Calculated properties

Calculations on W₂Mo₂Ir₃Pt in Cmm2 with optB88-vdW yield a formation energy of -0.34 eV per atom.
With PET-OMAD-S+D3(BJ) (machine-learned potential), we obtain for NaSe (sodium diselenide) in C2/m a mean atomic volume of 22.1 Å^3/atom.
With HSE06, we obtain for Tl3AsSe3 in R3m (at 1.5 GPa) a computed band-gap energy of 1.00 eV. When Tl3AsSe3 (R3m) at ambient pressure is measured, the band gap is 1.3 eV.
Calculations on RbNaZn2P2 in P-3m1 with PBEsol yield a c13 of 13.57 GPa, a c33 of 46.12 GPa, a c44 of 18.42 GPa, a Poisson's ratio (Voigt–Reuss–Hill average) of 0.220, a longitudinal wave velocity of the polycrystalline aggregate of 4.682 km/s and an aggregate shear-wave velocity VS of 2.806 km/s.
With HSE06, we obtain for YAgS₂ in P2₁2₁2₁ a mean atomic volume of 22.3 Å^3/atom.
With HSE06, we obtain for NaCuSe in Cmcm (at a pressure of 2 GPa) a computed min. direct gap of 3.105 eV.
Calculations on chalcopyrite silver aluminum selenide in I4̄2d with DD-RSH-CAM yield a computed band-gap energy of 2.82 eV. Experiment gives it a band gap of 2.55 eV (chalcopyrite).
With PBEsol, we obtain for Cs₂LiAgThO₄ in Cm a bulk modulus B0 of 48 GPa.
With PBEsol, we obtain for Cs₂CuPbF₆ in Fm3̄m an average DOS within approximately ±0.2 eV of the Fermi level of 0.365 states/eV per atom, a spin polarisation of the electronic states near the Fermi level of -91.22 %, a c11 of 54.95 GPa, a c12 of 63.09 GPa, a c44 of 20.17 GPa and a maximum local spin moment of 0.689 μB.
Calculations on SrScPd2Al in I-4m2 with MS1 yield a formation energy of -0.73 eV per atom.
With Stillinger-Weber (force field), we obtain for Zn2SeS in P-4m2 a mean atomic volume of 21.5 Å^3/atom.
Calculations on LaIn2BiTe4 in P2/m (+3.6% biaxial strain in the (001) plane) with BEEF-vdW yield a strain energy of 11.93 meV per atom and an avg. in-plane stress (+ = tension) of 1.374 GPa.
Calculations on Mg2Pd3As in R-3m with PBEsol+DMFT yield a maximum PM-phase persistent d-shell moment of 0.005 μB, a largest instantaneous d-shell magnetic moment of 0.598 μB and a mass enhancement m*/m of 1.009.
With DD-PBE0, we obtain for Al3AsSb2 in P3m1 (at 1 GPa) a computed min. direct gap of 0.884 eV.
With LDA, we obtain for Ba₂AgCu in P4/mmm (remark: doubtful) a mean magnitude of the group velocity on the Fermi surface of 4.045 10⁵ m/s.
Calculations on La2Ir2Ni in Immm (+4.5% biaxial strain in the (001) plane, other dimensions held) with HSE06 yield a min. optical phonon freq. at Γ (imag. as negative) of 45.80 cm⁻¹.